Computed values

* Ge2Se3 (0001) (space group P-31m): r2SCAN+rVV10 surface energy 0.1 J/m²
* Eu2H5 (space group I41/amd), (112) surface: r²SCAN surface energy 0.6 J/m²
* InSn4Bi (1 1 2) (space group C2/m): RPBE surface energy 0.2 J/m²
* AgAlTeS (2 0 -1) (space group Cc): r²SCAN surface energy 0.4 J/m²
* stannite-type Cu2FeSnSe4 (1 1 2): r²SCAN (remark: may be polar) surface energy 0.4 J/m²
* ordered Hf0.875Ti0.125O2 (0 0 1) (space group P1): r2SCAN+rVV10 surface energy 1.8 J/m²
* MgPt2Al (3 3 1) (space group Fm-3m): r²SCAN surface energy 1.3 J/m²
* CdFe2O4 spinel ferrite (3 1 1): r2SCAN+U surface energy 1.2 J/m²
* RuIr3O8 (0 1 0) (space group Immm): r²SCAN surface energy 1.7 J/m²
* α-CuV2O6 (0 1 -1) (space group P-1): r2SCAN+U+rVV10 surface energy 0.7 J/m²
* Hf2CuN (10-11) (space group P63/mmc): r²SCAN surface energy 1.7 J/m²
* CaAcIn (10-10) (space group P63/mmc): r²SCAN surface energy 0.8 J/m²